Simulation summary

bare Rh(111), ordered monolayer of the thiol C4H10S (R-SH → RS* + ½ H2, R = butyl), 4.6 molecules per nm², 2 per cell | rev-vdW-DF2 (remark: this kind of calculation missed its lab check; such changes were mostly too negative) | change in work function on coating: -1.74 eV